DFT results

| compound | case | method | remark | result |
|---|---|---|---|---|
| Ru (0001), bare | reaction Hf(OtBu)4 → C16H35HfO4* + H* (by C-H scission; Hf(OtBu)4 = tetrakis(tert-butoxo)hafnium) at a full inhibitor layer of butylphosphonic acid (bound by BuPO3H2 → PC4H10O3* + ½ H2; 5.7 per nm²), less one molecule per cell,, 1.57 nm² cell, gas at 10 Pa | transition-state theory on optB88-vdW//r2SCAN+rVV10 | not checked against measurements; from a constrained structure, not a true saddle; the final products' energy is unknown; the reference layer relaxed to a lower form; with estimated vibrations | log10 of the net rate per site in s⁻¹, ignoring competing reactions (150 °C) -38.7; log10 of the net rate per site in s⁻¹, ignoring competing reactions (250 °C) -32.4; log10 of the net rate per site in s⁻¹, ignoring competing reactions (350 °C) -28.1 |
| 4H-SiC(0001), with one H on each top Si atom | reaction Si-H* + Hf(NMe2)4 → Si-NMe2* + HfH(NMe2)3 (Hf(NMe2)4 = tetrakis(dimethylamido)hafnium), 0.98 nm² cell, gas at 10 Pa | transition-state theory on ωB97M-V//r2SCAN+rVV10 | r2SCAN+rVV10 missed its lab check on sticking probabilities; on the hexagonally stacked one of this polytype's two terraces; with estimated vibrations | log10 of the net rate per site in s⁻¹, ignoring competing reactions (150 °C) -20.9; log10 of the net rate per site in s⁻¹, ignoring competing reactions (250 °C) -18.0; log10 of the net rate per site in s⁻¹, ignoring competing reactions (350 °C) -15.9; log10 of the net rate per site in s⁻¹, ignoring competing reactions (450 °C) -14.4 |
| a-Si3N4 with an areal density of 4.3 per nm² for NH2 and 4.3 per nm² for NH | reaction N-H* + HfI4 → N-HfI3* + HI, 1.16 nm² cell, gas at 10 Pa | transition-state theory on r2SCAN+rVV10 | this method missed its lab check on sticking probabilities; includes a surface proton's move; its edge-sharing tetrahedra may be unusually reactive; one patch of a glass that a learned potential made; other bonds change too; the adsorbed by-product has given its proton to another atom; the slab has a lower form | log10 of the net rate per site in s⁻¹, ignoring competing reactions (150 °C) 0.8; log10 of the net rate per site in s⁻¹, ignoring competing reactions (250 °C) 2.8; log10 of the net rate per site in s⁻¹, ignoring competing reactions (350 °C) 3.8; log10 of the net rate per site in s⁻¹, ignoring competing reactions (450 °C) 3.9 |
| amorphous HfO2 with 6.7 OH per nm² | reaction [C6H5N]H* + HfCp2Me2 → [C6H5N]Hf(C5H5)2Me* + CH4 (HfCp2Me2 = bis(cyclopentadienyl)dimethylhafnium) at a full inhibitor layer of aniline (bound by aniline + OH* → C6H6N* + H2O; 4.2 per nm²), less one molecule per cell,, 1.19 nm² cell, gas at 10 Pa | transition-state theory on HSE06-D3(BJ)//r2SCAN+rVV10 | not checked against measurements; one patch of a glass that a learned potential made; with estimated vibrations | log10 of the net rate per site in s⁻¹, ignoring competing reactions (150 °C) -15.2; log10 of the net rate per site in s⁻¹, ignoring competing reactions (250 °C) -12.9; log10 of the net rate per site in s⁻¹, ignoring competing reactions (350 °C) -11.3 |
| a-SiO2 with an OH site density of 4.1 sites/nm² | reaction O-H* + Hf(NMe2)4 → O-Hf(NMe2)3* + HNMe2 (Hf(NMe2)4 = tetrakis(dimethylamido)hafnium) at a full inhibitor layer of methanesulfonic acid (bound by MeSO3H + OH* → CH3SO3* + H2O; 3.4 per nm²), 1.45 nm² cell, gas at 10 Pa | transition-state theory on r2SCAN+rVV10 | not checked against measurements; from a constrained structure, not a true saddle; one patch of a glass that a learned potential made; the slab has a lower form; with estimated vibrations | log10 of the net rate per site in s⁻¹, ignoring competing reactions (150 °C) -14.6; log10 of the net rate per site in s⁻¹, ignoring competing reactions (250 °C) -12.8; log10 of the net rate per site in s⁻¹, ignoring competing reactions (350 °C) -11.6 |
| W (110), bare | reaction AcOH → C2H3O2* + H* (by C-H scission; AcOH = acetic acid), 1.13 nm² cell, gas at 10 Pa | transition-state theory on optB88-vdW//r2SCAN+rVV10 | r2SCAN+rVV10 missed its lab check on sticking probabilities; assumes that the H is carried off; the adsorbed molecule has a nearly broken bond | log10 of the net rate per site in s⁻¹, ignoring competing reactions (150 °C) 2.6; log10 of the net rate per site in s⁻¹, ignoring competing reactions (250 °C) 4.2; log10 of the net rate per site in s⁻¹, ignoring competing reactions (350 °C) 4.4; log10 of the net rate per site in s⁻¹, ignoring competing reactions (450 °C) 4.3 |
| (110) face of molybdenum with a half monolayer of atomic oxygen adsorbed in threefold hollow positions (2×1 periodicity) | reaction SiMe3(NMe2) → C5H14NSi* + H* (by C-H scission, on the surface's metal atoms; SiMe3(NMe2) = (dimethylamino)trimethylsilane), 1.12 nm² cell, gas at 10 Pa | transition-state theory on r2SCAN+rVV10 | this method missed its lab check on sticking probabilities; assumes that the H is carried off | log10 of the net rate per site in s⁻¹, ignoring competing reactions (150 °C) 4.3; log10 of the net rate per site in s⁻¹, ignoring competing reactions (250 °C) 4.0; log10 of the net rate per site in s⁻¹, ignoring competing reactions (350 °C) 3.4; log10 of the net rate per site in s⁻¹, ignoring competing reactions (450 °C) 3.0 |
| amorphous Ta2O5 with 4.7 OH per nm² | reaction O-H* + Ru(EtCp)2 → O-Ru(EtCp)* + EtCpH (Ru(EtCp)2 = bis(ethylcyclopentadienyl)ruthenium) at a full inhibitor layer of bis(dimethylamino)dimethylsilane (bound by SiMe2(NMe2)2 + H* → SiC4H12N* + C2H7N; 3.1 per nm²), 1.27 nm² cell, gas at 10 Pa | transition-state theory on ωB97M-V//r2SCAN+rVV10 | not checked against measurements; from a constrained structure, not a true saddle; one patch of a glass that a learned potential made; the final products' energy is unknown; the slab has a lower form; with estimated vibrations | log10 of the net rate per site in s⁻¹, ignoring competing reactions (150 °C) -70.9; log10 of the net rate per site in s⁻¹, ignoring competing reactions (250 °C) -57.8; log10 of the net rate per site in s⁻¹, ignoring competing reactions (350 °C) -48.9 |
| TiN(100) (clean surface) | reaction Ru(dmbd)(CO)3 → Ru(dmbd)(CO)2* + CO* (Ru(dmbd)(CO)3 = tricarbonyl(2,3-dimethylbutadiene)ruthenium) at a full inhibitor layer of aniline (bound by aniline → C6H6N* + ½ H2; 4.5 per nm²), 1.78 nm² cell, gas at 10 Pa | transition-state theory on optB88-vdW//r2SCAN+rVV10 | not checked against measurements; from a constrained structure, not a true saddle; its electronic state is in doubt; the final products' energy is unknown; the inhibitors move aside, over an unknown barrier; with estimated vibrations | log10 of the net rate per site in s⁻¹, ignoring competing reactions (150 °C) -43.7; log10 of the net rate per site in s⁻¹, ignoring competing reactions (250 °C) -35.9; log10 of the net rate per site in s⁻¹, ignoring competing reactions (350 °C) -30.5 |
| a-TiO2 with an OH site density of 4.1 sites/nm² | reaction HfCpCl3 → Hf(C5H5)Cl2* + Cl* (HfCpCl3 = trichloro(cyclopentadienyl)hafnium), 1.46 nm² cell, gas at 10 Pa | transition-state theory on ωB97M-V//r2SCAN+rVV10 | r2SCAN+rVV10 missed its lab check on sticking probabilities; one patch of a glass that a learned potential made; the product can fall back, so it assumes a further step that takes 1 s; the product is barely a minimum; the saddle may be that of another motion | log10 of the net rate per site in s⁻¹, ignoring competing reactions (150 °C) -4.3; log10 of the net rate per site in s⁻¹, ignoring competing reactions (250 °C) -3.4; log10 of the net rate per site in s⁻¹, ignoring competing reactions (350 °C) -3.5; log10 of the net rate per site in s⁻¹, ignoring competing reactions (450 °C) -4.9 |
| amorphous Al2O3 with 7.2 F per nm² | reaction F* + SiMe3(NMe2) → NMe2* + SiMe3F (SiMe3(NMe2) = (dimethylamino)trimethylsilane), 1.11 nm² cell, gas at 10 Pa | transition-state theory on HSE06-D3(BJ)//r2SCAN+rVV10 | r2SCAN+rVV10 missed its lab check on sticking probabilities; one patch of a glass that a learned potential made; other bonds change too; the slab has a lower form | log10 of the net rate per site in s⁻¹, ignoring competing reactions (150 °C) -9.3; log10 of the net rate per site in s⁻¹, ignoring competing reactions (250 °C) -4.6; log10 of the net rate per site in s⁻¹, ignoring competing reactions (350 °C) -3.0; log10 of the net rate per site in s⁻¹, ignoring competing reactions (450 °C) -2.9 |
| Cu (111), bare | reaction Ru(EtCp)(NC4H4) → Ru(NC4H4)* + EtCp* (Ru(EtCp)(NC4H4) = (ethylcyclopentadienyl)(pyrrolyl)ruthenium), 0.88 nm² cell, gas at 10 Pa | transition-state theory on optB88-vdW//r2SCAN+rVV10 | r2SCAN+rVV10 missed its lab check on sticking probabilities; a lower, reacted state exists; crowded by its periodic images; the product can fall back, so it assumes a further step that takes 1 s; the saddle may be that of another motion; with estimated vibrations | log10 of the net rate per site in s⁻¹, ignoring competing reactions (150 °C) -16.1; log10 of the net rate per site in s⁻¹, ignoring competing reactions (250 °C) -11.8; log10 of the net rate per site in s⁻¹, ignoring competing reactions (350 °C) -11.8; log10 of the net rate per site in s⁻¹, ignoring competing reactions (450 °C) -11.9 |